D024 TiPt3 (space group P63/mmc), Si substituting for Pt (site 2 of 2), 1 in 24
functional: r²SCAN-L
DOS near E_F (about ±0.4 eV): 0.656 states/eV per atom

ordered YTe₀.₅Se₀.₅ (space group P6₃/mmc), Te(Se)[0], 32-site supercell
functional: HISS
DOS near E_F (about ±0.4 eV): 0.294 states/eV per atom

La₉ScSn₂ (space group P4/mmm), v(La)[0] (site 3 of 4), 24-site supercell
functional: PBEsol
DOS near E_F (about ±0.4 eV): 1.349 states/eV per atom

Sc₄Hf₅ZrCo₄ (space group P1)
functional: WC
DOS near E_F (about ±0.4 eV): 1.135 states/eV per atom

Pt₅Ni₃Ge₇Si (space group Pm)
functional: HSE06
DOS near E_F (about ±0.4 eV): 0.223 states/eV per atom

Hf₃NbCN₂ (space group Imm2), v(C)[0], 35-site supercell
functional: r²SCAN+SOC
DOS near E_F (about ±0.4 eV): 0.422 states/eV per atom

CaNb₃O₆ (space group Immm)
functional: LDA
DOS near E_F (about ±0.4 eV): 0.412 states/eV per atom

K₃ZrNb₂O₉ (space group P-3m1), Nᵢ[0], 30-site supercell
functional: HISS
remark: doubtful: the average over energy may be far from the value at the Fermi level itself, and can even change the other way
DOS near E_F (about ±0.4 eV): 0.090 states/eV per atom

fluorite-type NiSi₂, Ir(Si), 1 out of 16
functional: HSE06
DOS near E_F (about ±0.4 eV): 0.235 states/eV per atom

Fe₅Co (space group P-3m1)
functional: HSEsol
remark: doubtful: the cells may be in different spin or electronic states, so their differences needn't come from the stated change
DOS near E_F (about ±0.4 eV): 0.870 states/eV per atom

Ti₄InSnC₂ (space group P-6m2), Al(In), 1 out of 4
functional: r2SCAN
DOS near E_F (about ±0.4 eV): 0.403 states/eV per atom

La2Au3ZnGa4 (space group P-4m2)
functional: AM05
DOS near E_F (about ±0.4 eV): 0.472 states/eV per atom

BaMg₄Ge₂Si (space group P4/mmm), Geᵢ[0], 32-site supercell
functional: LDA
DOS near E_F (about ±0.4 eV): 0.248 states/eV per atom

Zr₂TaNbTe₈ (space group P-3m1), Se(Te) (site 1 of 4), 1 out of 24
functional: r²SCAN+SOC
DOS near E_F (about ±0.4 eV): 0.482 states/eV per atom

Y₃InO (space group P6₃/mmc), La(Y), 8.33% La doping
functional: LDA
DOS near E_F (about ±0.4 eV): 0.829 states/eV per atom

bcc Fe (space group Im-3m)
functional: LDA
DOS near E_F (about ±0.4 eV): 1.071 states/eV per atom
spin polarization around the Fermi energy: 30.07 %
maximum site-projected spin moment: 2.147 Bohr magnetons
lab value: ordered moment = 2.18 μB (for Fe, spin moment, 3d plus 4s, neutron diffraction)